First-principles data

Formula  Space group  Case  Method  Remark  Result
amorphous Ga-Zn oxide (Ga:Zn = 1:1)  -  O atom (bonded to 3 Ga; 3.10 Å from the defect) at an O vacancy (charge +2; the missing O was bonded to 2 Ga and 1 Zn; nearest metals Zn at 2.7 Å, Ga at 2.7 Å, Ga at 3.1 Å, Zn at 3.7 Å and Ga at 3.8 Å)  HSE06 on r²SCAN geometries  such values missed their lab check; a learned potential made the glass; the sign means little, as η is near 1  quadrupole coupling C_Q of ¹⁷O -6.72 MHz
gaseous W(CO)3(NH3)⁺  -  doublet, cation of: amminetricarbonyltungsten  ωB97X-D3(BJ)  -  largest C-W-N angle 167 degrees
BaCu8As4  I4/m  r2SCAN structure  LAK + Boltzmann transport with a constant mean free path  the same calculation in r2SCAN missed its lab check; so anisotropic that a polycrystal's value can lie far from the mean  ordinary weak-field Hall coefficient at 295 K (negative if electron-like) (field along a) 4.81 ×10⁻¹⁰ m³/C; ordinary weak-field Hall coefficient at 295 K (negative if electron-like) (field along c) 1.48 ×10⁻¹⁰ m³/C; ordinary weak-field Hall coefficient at 295 K (negative if electron-like) (averaged over directions) 3.70 ×10⁻¹⁰ m³/C
TaAs  I41md  free-standing 1.24 nm diameter [100] nanowire, 24 atoms per repeat, as Ta12As12  PBEsol on rescaled r²SCAN geometries  this method missed its lab check on elements' work functions; partly reconstructed from the ideal cut  work function 4.32 eV
pristine p(2×2)-reconstructed Si(100) with buckled dimers  -  N atom (bonded to H and 2 C, and to Si of the surface) of intact adsorbed HNMe2, adsorbed at an areal density of 0.85/nm²  PBEsol ΔSCF on r²SCAN+rVV10 geometries  -  core-level N 1s binding energy (from the vacuum level of the adsorbate-free surface, calibrated to one measured line) 406.31 eV
monoclinic zirconia  P21/c  Re substituting for Zr (Re_Zr), total magnetic moment 2 μB for q = +1 and 3 μB for q = 0  hybrid DFT (HSE06)  a lower electronic state was found; such values missed their lab check  relaxation energy (charge +1, from the geometry of charge 0) 1.39 eV; Huang Rhys factor (charge +1, from the geometry of charge 0) 36; effective phonon energy (charge +1, along the +1/0 configuration coordinate) 34 meV; relaxation energy (charge 0, from the geometry of charge +1) 1.66 eV; Huang Rhys factor (charge 0, from the geometry of charge +1) 60; effective phonon energy (charge 0, along the +1/0 configuration coordinate) 25 meV
Sn at the Σ5 (210)[001] symmetric tilt grain boundary of Rh (fcc)  -  sitting substitutionally on Rh positions, solute excess counted as 1.24 solute atoms per nm²  PBEsol + Landauer transport  the same calculation in r2SCAN missed its lab check on pure metals' clean boundaries; may not be converged  specific resistance added to the clean boundary's 0.061 fΩ m²; specific resistance 0.379 fΩ m²; mean electron reflection probability 47.0 %; Landauer conductance per area 1.240 ×10¹⁵ S/m²
HF-exposed hydroxylated m-HfO2(001) (starting surface 7.6 bridging OH/nm², HF uptake 7.6 per nm²)  -  1.05 nm² surface cell  r²SCAN+rVV10  a rebuilt layer, which a real surface needn't reach  shift of the vacuum level from the unmodified surface (against the potential deep in the slab) -0.30 eV
wurtzite GaN  P63mc  interstitial O, charge -1, spin 1/2, about Cs symmetry, nucleus: Ga with 5 N at 1.97 to 2.27 Å, 2.27 Å from the atom with the most spin  PBEsol on HSE06 geometries  this charge is never the stable one; the isotropic part lacks core polarization  isotropic ⁶⁹Ga hyperfine coupling a -53.5 MHz; axial ⁶⁹Ga hyperfine coupling b (A∥ = a + 2b) 6.51 MHz
isolated Al⁰–Y⁰ atom pair  -  lowest-energy state found, separate α and β spatial orbitals  scalar-relativistic r²SCAN  -  expectation value of S² (1.8 Å apart) 0.00; expectation value of S² (2 Å apart) 2.03; expectation value of S² (2.2 Å apart) 2.05; expectation value of S² (2.4 Å apart) 2.72
two-step thermal ALD of Ru on Ru(0001), with a Ru(C2H5)Cp(CO)2 dose followed by a N2O dose  -  doses: 10 Pa for 2 s then 100 Pa for 10 s, with 5 s purges  a mean-field microkinetic model on r²SCAN+rVV10//rev-vdW-DF2 (worse than guessing on published processes)  this model missed its lab check; the model has no sink for the precursor's carbon, so any that stays limits growth; no growth of Ru, with solid C favoured; that may be false, as this functional puts deposition too far uphill; not yet steady  net Ru growth per cycle (100 °C) 0.00 atoms/nm²
amorphous In-Zn oxide (In:Zn = 1:1)  -  Zn atom (with a share of the trapped electrons; neighbours O at 1.93, 1.95 and 2.02 Å; nearest metal In at 2.64 Å; 2.88 Å from the defect) at interstitial H (charge -1; as a hydroxyl; nearest metals Zn at 2.4 Å, Zn at 2.6 Å, Zn at 2.7 Å, Zn at 2.7 Å and Zn at 2.9 Å)  DFT (r2SCAN)  a learned potential made the glass; it may ionize in a larger cell; metals trap two of the electrons, and in HSE06 such forms are almost never as stable as charge +1; includes a lasting rearrangement of the glass  gain of s electrons in the atom's sphere (relative to the same atom without the defect) 0.05